Calculated properties

Q: What does PET-MAD-S 1.6 (machine-learned potential) give for Ga3Al4PAs6 [Cm] (+1% biaxial strain in the (100) plane)?
A: The atomic volume is 23 A^3/atom.

As measured, unstrained InGaO3 (β-Ga2O3 type, C2/m) has a band gap of 3.3 eV (approximate).
Q: What does HSE06@PBE give for InGaO3 [R32] (-1.5% biaxial strain in the (0001) plane)?
A: The computed smallest valence-to-conduction band gap at the same k-point is 3.128 eV.

Q: What does r²SCAN give for CaZrCo10 [P6/mmm]?
A: The total magnetic moment per atom is 1.3 Bohr magnetons per atom.

Q: What does GGA-PBEsol give for SrIrCd4 [Pmma]?
A: The a is 8.533 Å, the b-axis length is 4.322 Å, the lattice parameter c is 7.481 Å, the density is 8.782 g/cm^3, the mean nearest-neighbour (NN) spacing is 2.780 Å and the minimum distance from Cd to its nearest neighbors is 2.642 Å.

Q: What does Tersoff (force field) give for quartz (silica) [P3221] (+0.75% biaxial strain in the (11-20) plane)?
A: The E_strained − E_unstrained is 0.557 meV atom⁻¹ and the half-trace of the in-plane stress tensor (compression negative) is 0.854 GPa.

Q: What does PET-OMat-S (machine-learned potential) give for TiV2NbO8 [Pm] (+6.75% shear strain between [010] and [100]) (remark: doubtful)?
A: The E_strained − E_unstrained is 5.475 meV atom⁻¹ and the shear stress is 1.465 GPa.

Q: What does GGA-PBEsol give for Rb2CaH4 [I4/mmm] (-1% biaxial strain in the (110) plane)?
A: The me* is 0.75 m₀.

Q: What does rVV10 give for SnSi11 [P3m1]?
A: The computed band gap is 0.0 eV.

Q: What does r²SCAN give for TiTaCN [P4/mmm]?
A: The density is 10.15 g/cm^3, the mean nearest-neighbour (NN) spacing is 2.175 Å, the a is 3.095 Å, the lattice parameter c is 4.351 Å and the Ta-site bond length averaged over the 6 nearest neighbours is 2.184 Å.

Task: estimate the MACE-MPA-0 (machine-learned potential) result for TaNb7P8 [Fmm2].
Answer: bulk modulus 197 GPa

Task: estimate the GGA-PBEsol result for Cu3Au-type MnPt3.
Answer: θD from elastic constants 326.3 K

Task: estimate the r2SCAN+rVV10 result for HgPbS2 [P-6m2] (remark: doubtful: it includes the strain energy of another functional's geometry).
Answer: heat of formation -0.2 eV/atom

Q: What does GGA-PBEsol give for lithium calcium silicate [I-42m] (at 10 GPa)?
A: The me* is 0.52 m₀.

Task: estimate the GGA-PBE result for Cd2SSe [Cm].
Answer: me* 0.09 m₀

In experiments on HgTe (F-43m), the density is 8.079 g/cm³ (single crystal, 290 K).
Task: estimate the GGA-PBEsol result for wurtzite HgTe [P63mc].
Answer: density 7.841 g/cm^3, mean nearest-neighbour (NN) spacing 2.825 Å, a 4.607 Å, lattice parameter c 7.561 Å and Hg-site bond length averaged over the 4 nearest neighbours 2.826 Å

Task: estimate the r²SCAN result for Ti3IrSi4 [Pm] (-0.5% biaxial strain in the (001) plane).
Answer: longest center-to-vertex distance in the Ir coordination polyhedron 2.648 Å and ε⊥ (normal to the (001) plane) 0.620 %

Q: What does DFT-LDA give for Ti3Nb2VN6 [Amm2]?
A: The density of electronic states g(E) within roughly 0.4 eV on either side of the Fermi level is 0.465 states/eV per atom.

Task: estimate the GGA-PBEsol result for YScAlN3 [Imm2] (+1.2% uniaxial strain along [001]).
Answer: me* 0.28 m₀

Task: estimate the GFN1-xTB (tight binding) result for Nb2Mo2Se5S [Pm] (+0.8% biaxial strain in the (001) plane).
Answer: atomic volume 19 A^3/atom

Task: estimate the GGA-PBEsol result for In5NP3As [Cc] (Cc order with 42% unlike pairs) (remark: doubtful: it includes the strain energy of another functional's geometry).
Answer: heat of formation -0.1 eV/atom

Q: What does HSE give for Ca2SnGeF8 [P4mm] (at 2 GPa)?
A: The computed band gap is 4.6 eV.

Task: estimate the Stillinger-Weber (force field) result for HgZnTe2 [R3m].
Answer: G_VRH 17.09 GPa, VRH Young's modulus 45.82 GPa, stiffness matrix element C11 78.08 GPa, stiffness matrix element C12 38.24 GPa, stiffness matrix element C13 32.88 GPa and stiffness matrix element C33 69.31 GPa

Task: estimate the rev-vdW-DF2 result for Ge8S3Se4Te [Pm].
Answer: a 8.768 Å, b-axis length 3.857 Å, lattice parameter c 10.98 Å, density 5.012 g/cm^3, mean nearest-neighbour (NN) spacing 2.533 Å and β (conventional cell) 90.33 deg

Q: What does GGA-PBEsol give for TiBiAl2O6 [R3] (+1.5% shear strain between [11-20] and [1-100])?
A: The total magnetic moment per atom is 0.1 Bohr magnetons per atom.